{"formula": "amorphous InGaZnO4", "case": "O atom (of a hydroxyl; neighbours Zn at 2.08 Å (which has 4 O), Ga at 2.13 Å (5 O), In at 2.18 Å (5 O); H at 0.974 Å; 0.97 Å from the defect) at interstitial H (charge +1; as a hydroxyl; nearest metals Zn at 2.5 Å, Ga at 2.5 Å, In at 2.6 Å, In at 3.4 Å and In at 3.4 Å)", "xc": "r2SCAN meta-GGA", "remark": "not checked against measurements; a learned potential made the glass; without the cell's charged background, about 0.2 eV higher per unit of positive charge; with the core hole its sign may differ", "O 1s XPS binding energy shift (initial-state approximation) referenced to the mean of all O sites in the defect-free film [eV]": 0.85, "initial-state chemical shift of the O 1s XPS binding energy from the same atom's defect-free value [eV]": 1.88}